DFT results

ScAu$_6$Bi in P4/mmm was studied in HSE06, where its computed band gap E$_g$ equals 0.00 eV. Within r2SCAN+D3(BJ), SiBr$_4$ in I$\bar{4}$3m (at 2 GPa) is found to have a computed band gap E$_g$ of 4.32 eV. Ba$_2$PtCuSb$_2$ in P$\bar{6}$m2 was studied in HSE06, where its computed band gap E$_g$ equals 0.00 eV. Within HSE06, MgCdTe$_2$ in Cm is found to have a computed band gap E$_g$ of 2.28 eV. Ti$_4$Mn$_3$Ru in Pmmm (-0.8% (001) biaxial strain) was studied in PBEsol+DMFT, where its computed band gap E$_g$ equals 0.00 eV. BeZnSe$_2$ in Pmc2$_1$ was studied in PBEsol, where its computed band gap E$_g$ equals 2.33 eV. ZrSi$_3$S$_8$ in P$\bar{3}$m1 was studied in HSE06+D3(BJ), where its computed band gap E$_g$ equals 1.10 eV. Within r2SCAN, Ni$_9$AuSn$_2$ in P4/mmm (using the Ni$_9$InSn$_2$ cell parameters) is found to have a computed band gap E$_g$ of 0.00 eV. SO$_2$ in Aea2 was studied in r2SCAN, where its computed band gap E$_g$ equals 3.22 eV. CsNa$_2$As in Fm$\bar{3}$m was studied in evGW0@r2SCAN, where its computed band gap E$_g$ equals 1.77 eV. Sn$_3$Si$_3$N$_8$ in C2 (ε_[001] = +0.5%, uniaxial) was studied in HSE06, where its computed band gap E$_g$ equals 2.79 eV. In$_3$GaTe$_2$S$_2$ in F222 (at 1.5 GPa) was studied in r2SCAN, where its computed band gap E$_g$ equals 0.00 eV.